Simulation summary

At the ωB97M-V//ωB97X-D3(BJ) level, AsF⁻ formation by electron attachment to gas-phase AsFBr with loss of a neutral bromine atom (remark: not checked against measurements) shows a reaction threshold energy from thermochemistry at 0 K of 1.64 eV.
At the optB86b-vdW on r2SCAN geometries level, Cu on Al's site in NiAl in Pm-3m (remark: not checked against measurements) shows a Cu impurity formation energy, referenced to bulk Cu and bulk Al of 1.12 eV.